Computed values

Crystal  System  Method  Remark  Defect charge stable across the Si bandgap [e]
O vacancy with added H and Cl near the interface of SiO2 on Si(001) (model 2)  distance from interface 1 into the Si: 0.8 Å  TASK  one site in one model; shallow levels aren't counted  0.00